ωB97M-V/C-PCM//B3LYP-D4 gives the aqueous cleavage of the B-O bond of B(OH)2-OB(OH)2 (a cluster model of B2O3) by HF with H3O⁺ (3 further explicit waters, etchant at 1 mol/L, its parts already together, associative path) (remark: this method missed its lab check; in ωB97M-V/SMD it lies below a neighboring minimum, so is no barrier from that side) a G_rel of the 2nd TS (2 H transfers, T = 25 °C, zero at isolated reactants) of 25.5 kJ/mol.